Calculated properties

formula  space group  theory  result
Y6PdTe5  C2/m  r2SCAN+rVV10  worst-axis resistivity scaling figure of merit ρ_0 × λ 74.7 ×10⁻¹⁶ Ω m²
Ni6GeAs  #123  r2SCAN  worst-axis resistivity scaling figure of merit ρ_0 × λ 20.4 ×10⁻¹⁶ Ω m²
Ca2Pt4ZnGe3  P-4m2  r2SCAN  worst-axis resistivity scaling figure of merit ρ_0 × λ 30.3 ×10⁻¹⁶ Ω m²
Cu2AsSe2S  #36  r2SCAN  worst-axis resistivity scaling figure of merit ρ_0 × λ 46.5 ×10⁻¹⁶ Ω m²
TiPd8In2  #12  r2SCAN  worst-axis resistivity scaling figure of merit ρ_0 × λ 21.0 ×10⁻¹⁶ Ω m²
Sc4Pd2CuIn  #166  r2SCAN  worst-axis resistivity scaling figure of merit ρ_0 × λ 14.0 ×10⁻¹⁶ Ω m²
WMo  #11  r2SCAN  worst-axis resistivity scaling figure of merit ρ_0 × λ 7.84 ×10⁻¹⁶ Ω m²
Fe3Rh4Ir2  C2/m  r2SCAN  worst-axis resistivity scaling figure of merit ρ_0 × λ 30.7 ×10⁻¹⁶ Ω m²
Mg2Pd3Ag  #123  r2SCAN  worst-axis resistivity scaling figure of merit ρ_0 × λ 14.4 ×10⁻¹⁶ Ω m²
Ca6RuGa2  P-62m  r2SCAN  worst-axis resistivity scaling figure of merit ρ_0 × λ 60.4 ×10⁻¹⁶ Ω m²; current spin polarisation P 0.0 %
Hf3SnB  #63  r2SCAN  worst-axis resistivity scaling figure of merit ρ_0 × λ 29.2 ×10⁻¹⁶ Ω m²
Sc2Ru5GaSi2  #127  r2SCAN  worst-axis resistivity scaling figure of merit ρ_0 × λ 22.9 ×10⁻¹⁶ Ω m²
PaCuP2  #139  r2SCAN  worst-axis resistivity scaling figure of merit ρ_0 × λ 68.0 ×10⁻¹⁶ Ω m²
TiAlB4  #71  r2SCAN  worst-axis resistivity scaling figure of merit ρ_0 × λ 19.9 ×10⁻¹⁶ Ω m²
Sc2Pd3  #63  r2SCAN  worst-axis resistivity scaling figure of merit ρ_0 × λ 14.1 ×10⁻¹⁶ Ω m²
Zr3RuB7  #63  r2SCAN  worst-axis resistivity scaling figure of merit ρ_0 × λ 21.1 ×10⁻¹⁶ Ω m²
PdAu5In2  #55  r2SCAN  worst-axis resistivity scaling figure of merit ρ_0 × λ 10.6 ×10⁻¹⁶ Ω m²
Pt3Zn8  #12  r2SCAN  worst-axis resistivity scaling figure of merit ρ_0 × λ 20.0 ×10⁻¹⁶ Ω m²
Zr2PtSi2  C2/m  r2SCAN  worst-axis resistivity scaling figure of merit ρ_0 × λ 25.1 ×10⁻¹⁶ Ω m²
Ag2Zn5Al  #55  r2SCAN  worst-axis resistivity scaling figure of merit ρ_0 × λ 12.1 ×10⁻¹⁶ Ω m²
BaMn4O8  #87  r2SCAN+U  worst-axis resistivity scaling figure of merit ρ_0 × λ 252 ×10⁻¹⁶ Ω m²; current spin polarisation P 100 %
Y8AsP3Te4  #166  r2SCAN+rVV10  worst-axis resistivity scaling figure of merit ρ_0 × λ 45.6 ×10⁻¹⁶ Ω m²
Ba2Mg12Zn7  #174  r2SCAN  worst-axis resistivity scaling figure of merit ρ_0 × λ 32.0 ×10⁻¹⁶ Ω m²
Sr2CuZn3Sn4  #115  r2SCAN  worst-axis resistivity scaling figure of merit ρ_0 × λ 37.5 ×10⁻¹⁶ Ω m²
TaZn2Ga  #123  r2SCAN  worst-axis resistivity scaling figure of merit ρ_0 × λ 17.4 ×10⁻¹⁶ Ω m²
Sr3Au4Zn7  #12  r2SCAN  worst-axis resistivity scaling figure of merit ρ_0 × λ 26.5 ×10⁻¹⁶ Ω m²
Mg2PdGa  #194  r2SCAN  worst-axis resistivity scaling figure of merit ρ_0 × λ 29.5 ×10⁻¹⁶ Ω m²
Zr2TiIr2In3  #38  r2SCAN  worst-axis resistivity scaling figure of merit ρ_0 × λ 71.2 ×10⁻¹⁶ Ω m²
Ni4PtCu  #65  r2SCAN  worst-axis resistivity scaling figure of merit ρ_0 × λ 8.09 ×10⁻¹⁶ Ω m²; current spin polarisation P 52 %
MgNiB4  #55  r2SCAN  worst-axis resistivity scaling figure of merit ρ_0 × λ 24.7 ×10⁻¹⁶ Ω m²
La6O5N  C2/m  r2SCAN  worst-axis resistivity scaling figure of merit ρ_0 × λ 12.0 ×10⁻¹⁶ Ω m²
Y2RhIrB2N2  #115  r2SCAN  worst-axis resistivity scaling figure of merit ρ_0 × λ 38.2 ×10⁻¹⁶ Ω m²